WNi2Ir [#119] by DFT-r2SCAN → perceptual lightness L* 81, CIE a* 1, CIE b* -3, C* (CIELAB color) 3
KSbB2O6 [Cc], 121Sb Mössbauer spectrum by DFT-r2SCAN → Sb isomer shift relative to InSb 8.97 mm/s, antimony nuclear quadrupole coupling e²Qq 3.13 mm/s, antimony electric field gradient (V_zz) -7.14 ×10²¹ V/m², EFG asymmetry (Sb) 0.93
CaZn4 [#139] by DFT-r2SCAN → width of the hyperbolic region 0.00 eV, ⟨ε_2^inter⟩ (800–2500 nm) 42
Ba3AgAu [#2] by DFT-r2SCAN → mean net atomic charge of Ba from Bader analysis 0.94 e, mean net atomic charge of Ag from Bader analysis -1.19 e, mean net atomic charge of Au from Bader analysis -1.63 e
Rb2BePo2 [Ibam] by r2SCAN+rVV10 → nearest-neighbour Be–Po distance 2.61 Å, nearest-neighbour Rb–Be distance 3.64 Å
TlAg2InCl6 [#146] by DFT-HSE06 → calculated energy band gap 3.49 eV
YOsPO [#129] by DFT-r2SCAN → Y 4d PDOS at E_F (states/eV/Y atom) 0.058, Os 5d PDOS at E_F (states/eV/Os atom) 0.53, P 3p PDOS at E_F (states/eV/P atom) 0.094, O 2p PDOS at E_F (states/eV/O atom) 0.013
LiAg2PaS4 [#10] by DFT-r2SCAN → E(VB) − E(VB−1) 0.46 eV
K6AgF12 [R-3] by DFT-r2SCAN → local magnetic moment on Ag -0.96 μB
Ca8Pt2Au3 [#65] by DFT-r2SCAN → ρλ along the worst axis 32.8 ×10⁻¹⁶ Ω m²
C28H38Br2Cu2N2P2PtS2 [#2] by r2SCAN+rVV10 → 44 component of the elastic stiffness tensor in Voigt notation 6.5 GPa, 55 component of the elastic stiffness tensor in Voigt notation 4.5 GPa, 66 component of the elastic stiffness tensor in Voigt notation 8.2 GPa, 14 component of the elastic stiffness tensor in Voigt notation -2.6 GPa, 15 component of the elastic stiffness tensor in Voigt notation -0.5 GPa, 16 component of the elastic stiffness tensor in Voigt notation 2.5 GPa
Ca12As5N2 [#12] by r2SCAN+rVV10 → cell volume per atom 27.1 Å^3/atom